Computed values

When monoclinic ReMo₂S₅Te (Cm) is calculated with BEEF-vdW (remark: doubtful: the cell and its end members may not have kept one structure), the energy of mixing from Mo3S5Te and Re3S5Te in the Cm structure is 10.81 meV/atom. When monoclinic Re₂MoS₅Te (Cm) is calculated with BEEF-vdW (remark: doubtful: the cell and its end members may not have kept one structure), the energy of mixing from Mo3S5Te and Re3S5Te in the Cm structure is 3.850 meV/atom.